Simulation summary

C24H24I2S2Si2 (P-1)
functional: r2SCAN+rVV10 shifted to the HSE06 gap
long-wavelength refractive index: 2.00
electronic contribution to the dielectric constant: 4.00
refractive index n (λ = 589 nm): 2.15
static electronic birefringence: 0.683
refractive-index anisotropy at 589 nm: 1.073
threshold energy for direct absorption of 1 per micrometer: 1.94 eV

CeEuAgTe<sub>3</sub> (Cmcm)
functional: r2SCAN+rVV10 shifted to the HSE06 gap
long-wavelength refractive index: 2.83
electronic contribution to the dielectric constant: 7.99
refractive index n (λ = 589 nm): 2.77
static electronic birefringence: 0.075
refractive-index anisotropy at 589 nm: 0.031
threshold energy for direct absorption of 1 per micrometer: 1.53 eV